First-principles data

## NaZnPO4 (space group P21/c), Zn on Na's site
r2SCAN with HSE06 band edges results
charge-state transition level (+/0) referenced to the VBM: 4.77 eV
charge-state transition level (+/0) under the CBM: 1.10 eV
charge-state transition level (0/-) referenced to the VBM: 4.86 eV
charge-state transition level (0/-) under the CBM: 1.01 eV

## corundum-type In₂O₃ (space group R3̄c), S_O
r2SCAN with HSE06 band edges results
remark: further charges may be stable
0–0 transition energy for hole capture starting from charge state +1: 1.57 eV
relaxation energy for hole capture in charge state +1: 1.47 eV
average phonon energy for hole capture in charge state +1: 4 meV
lower bound on the HR factor for hole capture at charge +1: 412.7
classical energy barrier for hole capture by multiphonon emission at charge +1: 0.00 eV

## VIr3 (space group Pm-3m), (110) surface, ending in half a plane of Ir over VIr
r²SCAN results
surface formation energy: 3.3 J/m2

## (110)-oriented In₄GeS₄ surface (space group Pa3̄), top layer a half layer of In₂Ge₂S₂, then In
r²SCAN results
shift of the outer S atoms toward the vacuum, relative to the slab midplane: 0.29 Å
shift of the outer In atoms toward the vacuum, relative to the slab midplane: -1.48 Å
shift of the outer Ge atoms toward the vacuum, relative to the slab midplane: -0.62 Å

## (011)-oriented Al₂SnS₄ surface (space group Cccm), top layer 2 S, then Al
r²SCAN results
shift of the outer S atoms toward the vacuum, relative to the slab midplane: 0.10 Å

## (100)-oriented K₂SrCu(NO₂)₆ surface (space group Fmmm), top layer N, then K₂O₄, from the bulk band edges
r²SCAN results
electron affinity: 4.1 eV

## (011̄5)-oriented CaVO₂ surface (space group R3̄m), top layer a half layer of O, then a half layer of V, a half layer of O and Ca
r2SCAN+U results
surface formation energy: 1.7 J/m2

## Pb₂ZrTiO₆ (space group P4mm), Tl_Pb
HSE results
charge-state transition level (+/-) referenced to the VBM: 0.85 eV
charge-state transition level (+/-) under the CBM: 2.62 eV

## CsTbZnSe₃ (space group Cmcm), N_Se, direct coordinates 0 0.95 0.25, Wyckoff symbol 4c
DD-RSH-CAM results
remark: further charges may be stable; 4f levels left out
charge-state transition level (+/0) referenced to the VBM: 0.27 eV
charge-state transition level (+/0) under the CBM: 3.31 eV
charge-state transition level (0/-) referenced to the VBM: 0.86 eV
charge-state transition level (0/-) under the CBM: 2.72 eV

## Be₅Te₃Se₂ (space group I4̄m2), Sb_Te, 2c site (0, 0.5, 0.25), most favorable growth conditions for this defect
r2SCAN with HSE06 band edges results
remark: further charges may be stable
charge-state 0 formation energy (EF at the VB maximum): 1.08 eV
charge-state -1 formation energy (EF at the VB maximum): 1.92 eV

## BeZnSi2As4 (space group I-4), O on As's site, in the growth that favours it most
r2SCAN with HSE06 band edges results
charge-state +1 formation energy (EF at the VB maximum): 2.66 eV
charge-state -1 formation energy (EF at the VB maximum): 4.28 eV

## BaTeO₃ (space group P2₁/m), Hᵢ, in the growth regime where the defect forms most readily
r2SCAN with HSE06 band edges results
defect formation energy at mid-gap: 0.46 eV

## zincite (ZnO), nearest-neighbor Si_Zn–Al_Zn pair
HSE results
binding energy Eb (Al_Zn⁺ + Si_Zn²⁺ -> (Al_Zn-Si_Zn)³⁺, isolated defects minus complex): -1.16 eV

## La₂Si₂O₇ (space group P1), Laᵢ, in the growth regime where the defect forms most readily
r2SCAN with HSE06 band edges results
charge-state +3 formation energy (EF at the VB maximum): -6.33 eV
charge-state +2 formation energy (EF at the VB maximum): -1.85 eV
charge-state 0 formation energy (EF at the VB maximum): 7.19 eV

## (001)-oriented ZrIn₂ surface (space group I4₁/amd), top layer In, then Zr
r²SCAN results
WF: 3.9 eV

## 4H-SiC (space group P6₃mc), nearest-neighbor Oᵢ–Sc_Si pair
HSE results
metastable charge-state transition level (2-/3-) referenced to the VBM: 2.08 eV
metastable charge-state transition level (2-/3-) under the CBM: 1.06 eV